Compound	System	Theory	Remark	Shortest Al–Se bond length for 6-coordinate Al [Å]	Longest Al–Se bond length (6-fold coordinated Al) [Å]	d_Al–Se for Al with CN = 4 [Å]	d_Al–Te for Al with CN = 4 [Å]
an α-In2Se3-type monolayer of Al2Se2Te (Se-Al-Se-Al-Te from the bottom)	the polar form is the one with its fourfold metal below, in the reversed form with its fourfold metal above, on the polar form's lattice	r2SCAN+rVV10	not checked against measurements	2.52	2.73	2.31	2.61